DFT results

Within r²SCAN, CdPt₂Ba [R-3m] (remark: without LO-TO splitting) is found to have a highest zone-center phonon of 186 cm⁻¹.

ZrTiNi2Ge4 [P4mm] (at 20 GPa) was studied in PBEsol (remark: without LO-TO splitting), where its highest zone-center phonon equals 330 cm⁻¹.